Simulation summary

We ran r2SCAN ΔSCF on r2SCAN+rVV10 geometries on a Cl atom (in Cl3MoO; bonded to Mo, and to Ru of the surface) of the adsorbed product of the step MoOCl4 → MoOCl3* + Cl* on bare (0001)-oriented ruthenium surface (adsorbate coverage of 0.99 per nm²) (remark: not checked against measurements; the product may have lower forms) and found that its Cl 2p3/2 BE shift (after adding the work function of the surface without adsorbates, reference: Cl attached to Mo in MoOCl4 vapor) is -1.81 eV, its initial-state contribution to the chlorine 2p3/2 chemical shift from chlorine bonded to molybdenum in MoOCl4 vapour, corrected by adding the adsorbate-free substrate's work function is 0.52 eV and its Cl 2p3/2 core-level shift minus its initial-state part, both relative to Cl bonded to Mo in gas-phase MoOCl4 and with the adsorbate-free surface work function added is -2.33 eV.